1. rhombohedral NaRhF6 (R-3): PBEsol spin polarisation near the Fermi level -100 %, largest spin moment on one atom 0.928 μB